DFT results

Within DFT-PBEsol, BeAg2Cl4 (space group I-42m) is found to have a density of 3.518 g/cm³, a mean distance to the nearest neighbour of 2.176 Å, a lattice constant a of 5.936 Å, a lattice constant c of 9.821 Å and a mean distance from Ag to its 4 nearest neighbours of 2.542 Å.
Within DFT (r2SCAN), Co4W3VGe4 (space group Pm, monoclinic) is found to have a density of 12.00 g/cm³, a mean distance to the nearest neighbour of 2.386 Å, a lattice constant a of 6.161 Å, a lattice constant b of 3.609 Å, a lattice constant c of 7.026 Å and a β of the conventional cell of 90.08 °.
Within DFT (r2SCAN), IrRuY8Se6 (space group Immm, orthorhombic) is found to have a density of 6.269 g/cm³, a mean distance to the nearest neighbour of 2.800 Å, a lattice constant a of 8.014 Å, a lattice constant b of 8.437 Å, a lattice constant c of 11.58 Å and a mean distance from Ir to its 6 nearest neighbours of 2.768 Å.
Within DFT (r2SCAN), Sn3Pt2IrRu3Ti3 (space group Imm2, orthorhombic) is found to have a density of 12.14 g/cm³, a mean distance to the nearest neighbour of 2.744 Å, a lattice constant a of 4.153 Å, a lattice constant b of 12.45 Å, a lattice constant c of 7.330 Å and a mean distance from Ir to its 12 nearest neighbours of 2.809 Å.
Within DFT-PBEsol, Rh9TaPu2 (space group P-3m1, trigonal) is found to have a density of 14.83 g/cm³, a mean distance to the nearest neighbour of 2.743 Å, a lattice constant a of 5.513 Å, a lattice constant c of 6.784 Å, a mean distance from Pu to its 12 nearest neighbours of 2.765 Å and a mean distance from Ta to its 12 nearest neighbours of 2.754 Å.
Within DFT (r2SCAN), Sc5Sb3AsS (space group Imm2, orthorhombic) is found to have a density of 5.027 g/cm³, a mean distance to the nearest neighbour of 2.796 Å, a lattice constant a of 3.990 Å, a lattice constant b of 5.721 Å, a lattice constant c of 20.17 Å and a mean distance from As to its 6 nearest neighbours of 2.787 Å.
RuMo2VCN (space group Imm2, orthorhombic) was studied in DFT (r2SCAN), where its density equals 8.817 g/cm³, its mean distance to the nearest neighbour equals 2.055 Å, its mean distance from Mo to its 3 nearest neighbours equals 2.093 Å and its mean distance from V to its 3 nearest neighbours equals 2.061 Å.
GaLa2Si5 (space group Amm2, orthorhombic) was studied in DFT (r2SCAN), where its density equals 4.999 g/cm³, its mean distance to the nearest neighbour equals 2.658 Å and its mean distance from Si to its 6 nearest neighbours equals 2.643 Å.